First-principles data

Q: What does RPA@r2SCAN give for IrLiSi2O6 (space group #146)?
A: The formation energy from the elements is -2.1 eV per atom.

Task: estimate the r²SCAN result for MoV4Ti (space group #216) (remark: doubtful: the average over energy may be far from the value at the Fermi level itself, and can even change the other way).
Answer: density of states within about 0.2 eV of the Fermi energy 1.661 states/eV per atom